Simulation summary

DFT-PBEsol gives TiTa4Mo [C2/m] (+1.5% uniaxial strain along [100], other dimensions held) a lowest optical phonon frequency at Γ (imaginary shown as negative) of 99.86 cm-1.
BEEF-vdW predicts that ordered In0.6Ga0.4As0.8Sb0.2 [R3m] has a lowest optical phonon frequency at Γ (imaginary shown as negative) of 29.86 cm-1.
PET-OMat-S+D3(BJ) (machine-learned potential) gives SbS2 [C2] (on the lattice of AsS2) (remark: doubtful) a lowest optical phonon frequency at Γ (imaginary shown as negative) of 28.67 cm-1.
DFT-PBEsol predicts that CaPbSO6 [P312] has a lowest optical phonon frequency at Γ (imaginary shown as negative) of 62.20 cm-1, a relative permittivity εr (electronic contribution, averaged over directions) of 4.391, a zero-frequency electronic refractive index (directional average) of 2.095 and a linear birefringence (e-ray index minus o-ray index) of -0.407.
DFT-HSE06 gives InGa6P5As2 [R3m] (-1.5% uniaxial strain along [11-20]) a lowest optical phonon frequency at Γ (imaginary shown as negative) of 37.00 cm-1.
MACE-MPA-0 (machine-learned potential) gives Sr2ZnO3 [Immm] a lowest optical phonon frequency at Γ (imaginary shown as negative) of 95.71 cm-1.
DFT-HSE06 gives La2OSeF2 [R-3m] a lowest optical phonon frequency at Γ (imaginary shown as negative) of 54.75 cm-1.
DFT-PBEsol gives MoCu2Au2 [P-3m1] (on the lattice of MoPd2Au2) a lowest optical phonon frequency at Γ (imaginary shown as negative) of 22.94 cm-1.
DFT-PBEsol gives Ta2NbWRu2 [Cmmm] (+3% uniaxial strain along [001], other dimensions held) a lowest optical phonon frequency at Γ (imaginary shown as negative) of 95.56 cm-1.
DFT-PBEsol gives MgNb2Ni3 [P4/mmm] (-0.8% biaxial strain in the (001) plane) a lowest optical phonon frequency at Γ (imaginary shown as negative) of 97.16 cm-1.
DFT-PBEsol gives Ti4SnN2O [P-6m2] a lowest optical phonon frequency at Γ (imaginary shown as negative) of 87.45 cm-1, a phonon-limited basal-plane resistivity at 300 K of 20.07 μΩ cm, a phonon resistivity ρph parallel to c at T = 300 K of 110.8 μΩ cm, an electron-phonon coupling constant λ of 0.479 and a mean free path of electrons at 300 K of 4.567 nm.
HSE06+D3(BJ) predicts that ScHBrI [R3m] has a lowest optical phonon frequency at Γ (imaginary shown as negative) of 95.41 cm-1.